{"compound": "Ga3Al2P2As3", "space_group": "Cm", "system": "neutral P vacancy (site 2 of 2), 30-atom cell, from the pure elements", "method": "r2SCAN+D4", "defect formation enthalpy ΔH_f [eV]": 4.04}
{"compound": "GaScCa", "space_group": "P4/nmm", "system": "neutral missing calcium atom, 24-atom cell, from the pure elements", "method": "r2SCAN+SOC", "remark": "doubtful: it includes the strain energy of another functional's geometry", "defect formation enthalpy ΔH_f [eV]": 2.68}
{"compound": "VNi2Si3", "space_group": "R3m", "system": "neutral Ni vacancy (next to 5 Si and 3 V), 24-atom cell, from the pure elements", "method": "PBEsol", "defect formation enthalpy ΔH_f [eV]": 1.66}
{"compound": "ZrHfSSe3", "space_group": "P-3m1", "system": "neutral zirconium-on-hafnium antisite defect, 48-atom cell, from the pure elements", "method": "rVV10", "defect formation enthalpy ΔH_f [eV]": -0.08}
{"compound": "Si3Ge2Sn", "space_group": "Pm", "system": "neutral missing tin atom (next to 1 Ge and 3 Si), 24-atom cell, from the pure elements", "method": "HSE06", "remark": "doubtful: it includes the strain energy of another functional's geometry", "defect formation enthalpy ΔH_f [eV]": 1.92}
{"compound": "GaRh5S8", "space_group": "F222", "system": "neutral gallium-on-rhodium antisite defect (6-fold site), 28-atom cell, from the pure elements", "method": "r2SCAN", "defect formation enthalpy ΔH_f [eV]": -0.51}
{"compound": "Cd4S3Se", "space_group": "P3m1", "system": "neutral missing cadmium atom (site 2 of 4), 32-atom cell, from the pure elements", "method": "MACE-MPA-0 (machine-learned potential)", "defect formation enthalpy ΔH_f [eV]": 2.52}
{"compound": "NiRuHfSi2", "space_group": "I-4m2", "system": "neutral ruthenium-on-hafnium antisite defect, 25-atom cell, from the pure elements", "method": "LDA", "remark": "doubtful: it includes the strain energy of another functional's geometry", "defect formation enthalpy ΔH_f [eV]": 3.25}
{"compound": "Fe2Co5Ni5", "space_group": "C2/m", "system": "neutral Ni-on-Co antisite (next to 5 Co, 2 Fe and 5 Ni), 36-atom cell, from the pure elements", "method": "r2SCAN", "defect formation enthalpy ΔH_f [eV]": -0.03}
{"compound": "WNbTiN3", "space_group": "P3m1", "system": "neutral titanium-on-tungsten antisite defect, 24-atom cell, from the pure elements", "method": "LAK", "remark": "doubtful: it includes the strain energy of another functional's geometry", "defect formation enthalpy ΔH_f [eV]": -2.98}
{"compound": "Ga2In3As2Sb3", "space_group": "Imm2", "system": "neutral missing arsenic atom (next to 4 Ga), 30-atom cell, from the pure elements", "method": "PBEsol", "defect formation enthalpy ΔH_f [eV]": 2.35}
{"compound": "AlTiLaGe2", "space_group": "I-4m2", "system": "neutral titanium-on-aluminum antisite defect, 25-atom cell, from the pure elements", "method": "MACE-MPA-0 (machine-learned potential)", "defect formation enthalpy ΔH_f [eV]": -0.25}
{"compound": "Al4Ir5Mo", "space_group": "P4/mmm", "system": "neutral missing molybdenum atom, 40-atom cell, from the pure elements", "method": "PET-OMat-S (machine-learned potential)", "defect formation enthalpy ΔH_f [eV]": 3.01}
{"compound": "Ti2V8GeSi5", "space_group": "P1", "system": "neutral Ti-on-V antisite (site 4 of 4), 32-atom cell, from the pure elements", "method": "r2SCAN+SOC", "remark": "doubtful: it includes the strain energy of another functional's geometry", "defect formation enthalpy ΔH_f [eV]": -0.27}
{"compound": "HfScN2", "space_group": "P63/mmc", "system": "neutral scandium-on-hafnium antisite defect, 32-atom cell, from the pure elements", "method": "PET-MAD-S 1.6 (machine-learned potential)", "defect formation enthalpy ΔH_f [eV]": -0.43}
{"compound": "YNbO4", "space_group": "P2/c", "system": "neutral O interstitial, 24-atom cell, from the pure elements", "method": "WC", "remark": "doubtful: it includes the strain energy of another functional's geometry", "defect formation enthalpy ΔH_f [eV]": 1.11}
{"compound": "Zn7MgO8", "space_group": "C2", "system": "neutral missing oxygen atom (site 1 of 4), 32-atom cell, from the pure elements", "method": "r2SCAN", "defect formation enthalpy ΔH_f [eV]": 4.09}
{"compound": "Al2CuNi3", "space_group": "Cmmm", "system": "neutral missing aluminum atom, 36-atom cell, from the pure elements", "method": "PET-OMat-S (machine-learned potential)", "defect formation enthalpy ΔH_f [eV]": 2.63}
{"compound": "RuYSi", "space_group": "P4/nmm", "system": "neutral interstitial ruthenium, 24-atom cell, from the pure elements", "method": "HSE06", "remark": "doubtful: it includes the strain energy of another functional's geometry", "defect formation enthalpy ΔH_f [eV]": 1.13}
{"compound": "Ga8As5Sb3", "space_group": "P-4", "system": "neutral Ga-on-Sb antisite (site 1 of 2), 32-atom cell, from the pure elements", "method": "r2SCAN", "remark": "doubtful", "defect formation enthalpy ΔH_f [eV]": 1.49}
{"compound": "Pb4F7I", "space_group": "Cmcm", "system": "neutral missing fluorine atom (11-fold site), 24-atom cell, from the pure elements", "method": "PBEsol", "defect formation enthalpy ΔH_f [eV]": 4.86}
{"compound": "NiPt3La4", "space_group": "Pmm2", "system": "neutral interstitial nickel, 32-atom cell, from the pure elements", "method": "r2SCAN", "defect formation enthalpy ΔH_f [eV]": 0.46}
{"compound": "PdK5O2I", "space_group": "P4/mmm", "system": "neutral missing oxygen atom, 36-atom cell, from the pure elements", "method": "r2SCAN", "defect formation enthalpy ΔH_f [eV]": 4.41}
{"compound": "VMo2WS8", "space_group": "P-6m2", "system": "neutral missing sulfur atom (site 4 of 4), 36-atom cell, from the pure elements", "method": "r2SCAN+D3(BJ)", "defect formation enthalpy ΔH_f [eV]": 1.74}